Computed values

formula  space group  method  remark  result  measured
I4/mmm VNi3(112) on Fm-3m NiSi2(111)  -  r2SCAN+rVV10  -  interfacial work of separation 3.82 J/m2; minimum atom–atom distance between film and substrate 2.13 Å; work function of the film minus that of the substrate 0.445 eV  -
ZrSeS/Bi2Te3 van der Waals heterostructure  -  r2SCAN+rVV10  -  interlayer adhesion energy 13.5 meV/Å^2; interlayer separation 3.45 Å; interface dipole barrier 0.130 eV  -
C2/c CaGa4O7(20-1) on P63/mmc WSe2(0001)  -  r2SCAN+rVV10 with HSE06 band edges  -  VBO (film relative to the substrate) -1.84 eV; CBO (film relative to the substrate) 1.23 eV  -
P-3m1 CaZn2P2(0001) on Pmc21 ScAlN2(010) [wurtzite (10-10)]  -  r2SCAN+rVV10 with HSE06 band edges  -  VBO (film relative to the substrate) 1.66 eV; CBO (film relative to the substrate) -1.05 eV  -
Cmcm InVO4(010) on P63/mmc CuScO2(10-10)  -  r2SCAN+rVV10 with HSE06 band edges  -  VBO (film relative to the substrate) -2.78 eV; CBO (film relative to the substrate) -1.78 eV  -
Al0.75Ga0.25P–GaP heterointerface, strained to GaP (110)  -  HSE06+SOC  -  CBO (second layer relative to the first layer) 0.453 eV; VBO (first layer relative to the second layer) -0.431 eV; computed bandgap of the first layer 2.20 eV; computed bandgap of the second layer 2.22 eV  -
Ag (100)/SnSe (010) [Cmcm]  -  r2SCAN+rVV10  this method failed a lab check: work of separation  interfacial work of separation 1.02 J/m2  -
ZrGe2 (010)/SnF3 (100)  -  r2SCAN+rVV10  this method failed a lab check: work of separation  interfacial work of separation 1.75 J/m2  -
Cu2MgSiSe4 (010)/CdF2 (111)  -  r2SCAN+rVV10  -  interfacial work of separation 0.512 J/m2; minimum atom–atom distance between film and substrate 2.17 Å; potential step due to the interface dipole 0.111 eV  -
Fm-3m Th(100) on I4/mmm MoSi2(001)  -  r2SCAN+rVV10  -  interfacial work of separation 3.46 J/m2; minimum atom–atom distance between film and substrate 2.82 Å; work function of the film minus that of the substrate -1.16 eV  -
YOBr/MoSTe van der Waals heterostructure  -  r2SCAN+rVV10 with HSE06 band edges  this method failed a lab check: barrier for holes  VBO (bottom layer relative to the top layer) 3.32 eV  -
Fm-3m Fe3Si(111) on R-3m NaYS2(0001), fit 2  -  r2SCAN+rVV10 with HSE06 band edges  this method failed a lab check: a barrier's change between two metals on one substrate  Schottky barrier height for electrons 0.305 eV; Schottky barrier height for holes 2.88 eV  -
1L MoSe2/AuAl2 (111) interface  -  r2SCAN+rVV10 with HSE06 band edges  this method failed a lab check: a barrier's change between two contacts, against spectra  Schottky barrier height for electrons 0.653 eV; Schottky barrier height for holes 1.15 eV  -
orthorhombic Ba2SiO4  Pnma  derived from HSE06 and from an estimate of the branch point (r2SCAN)  -  shifted branch point energy E_BP above the conduction band edge -3.088 eV  -
Ama2 Sr2GeSe4(010) on C2/m As2Te3(001)  -  r2SCAN+rVV10  -  interfacial work of separation 0.408 J/m2; minimum atom–atom distance between film and substrate 2.69 Å; potential step due to the interface dipole -0.818 eV  -
Fm-3m CoSi2(110) on F-43m SiGe(110), fit 2  -  r2SCAN+rVV10 with HSE06 band edges  this method failed a lab check: a barrier's change between two metals on one substrate  Schottky barrier height for electrons 0.766 eV; Schottky barrier height for holes 0.242 eV  -
Pnma TiSi(110) on P21/m HfSe3(10-1), fit 2  -  r2SCAN+rVV10 with HSE06 band edges  this method failed a lab check: a barrier's change between two metals on one substrate  Schottky barrier height for electrons 0.811 eV; Schottky barrier height for holes 0.0154 eV  -
calcium lanthanum iodide (CaLaI5)  #63  r2SCAN+rVV10  -  computed E_g (direct) 2.46 eV  -
film of NdSb (100) on InGaO3 (10-12)  -  r2SCAN+rVV10 with HSE06 band edges  this method failed a lab check: a barrier's change between two metals on one substrate; 4f levels left out  Schottky barrier height for electrons -0.331 eV; Schottky barrier height for holes 3.63 eV  -
TeO2/InSe van der Waals heterostructure  -  r2SCAN+rVV10 with HSE06 band edges  -  CBO (top layer relative to the bottom layer) 1.12 eV  -
film of MoB (001) on ZnO (10-10)  -  r2SCAN+rVV10 with HSE06 band edges  this method failed a lab check: a barrier's change between two metals on one substrate  Schottky barrier height for electrons 0.289 eV; Schottky barrier height for holes 2.23 eV  -
Pt2Si in contact with InP (110)  -  r2SCAN with HSE06 band edges  this method failed a lab check: a barrier's change between two contacts on one III–V crystal; this method failed a lab check: a barrier's change between two nitrides or other such compounds on Si or Ge  Schottky barrier height for electrons 0.292 eV; Schottky barrier height for holes 1.04 eV  -
Hf in contact with InGaAs2 (110)  -  r2SCAN with HSE06 band edges  this method failed a lab check: a barrier's change between two contacts on one III–V crystal; this method failed a lab check: a barrier's change between two nitrides or other such compounds on Si or Ge  Schottky barrier height for electrons -0.0524 eV; Schottky barrier height for holes 0.571 eV  -
InP (110)/cubic CdS (110) junction  -  r2SCAN+rVV10 with HSE06 band edges  -  VBO (film relative to the substrate) 0.884 eV; CBO (film relative to the substrate) 0.156 eV  the interface of CdS with InP: conduction band offset 0.56 eV (in size, p-InP on N-CdS, C-V intercept); the interface of InP with CdS: valence band offset 0.77 eV (InP's edge is the higher, (110) face, crystalline CdS on InP(110), photoemission)